Calculated properties

baddeleyite-type HfO2, (Nb_Hf–Sn_Hf) defect complex, charge -2, spin 1/2, about C1 symmetry, nucleus: O with 3 Hf at 2.07 to 2.32 Å and 1 Nb at 2.27 Å, 2.27 Å from the atom with the most spin by HSE06 hybrid DFT => ¹⁷O A_iso -0.45 MHz, ¹⁷O dipolar hyperfine coupling T (A∥ = a_iso + 2T) -3.30 MHz, atomic spin population (Voronoi partitioning) 0.030 electrons, local p-channel spin population (PAW-sphere projection) 0.006 electrons
α-Al2O3 [R-3c], (C_Al–Zn_Al) defect complex, charge -1, spin 1/2, about C1 symmetry, nucleus: O with 1 C at 1.40 Å and 3 Al at 1.97 to 2.12 Å, 1.4 Å from the atom with the most spin by r²SCAN on HSE06 geometries (remark: in a test radical the isotropic part was over 25% off the all-electron value) => ¹⁷O A_iso -23.6 MHz, ¹⁷O dipolar hyperfine coupling T (A∥ = a_iso + 2T) -12.5 MHz